Calculated properties

With vdW-DF2, we obtain for Cu3Si2 (space group No. 166) a formation enthalpy of 0.32 eV per atom.

With AM05, we obtain for BeZn2S3 (space group No. 44) (remark: doubtful: it includes the strain energy of another functional's geometry) a formation enthalpy of -0.82 eV per atom.

Calculations on KRb3Br2Cl2F4 (space group No. 38) with DFT (LDA) (remark: doubtful: it includes the strain energy of another functional's geometry) yield a formation enthalpy of -2.06 eV per atom.

With MS1, we obtain for SrPt3Ga2 (space group P6/mmm) a formation enthalpy of -0.93 eV per atom.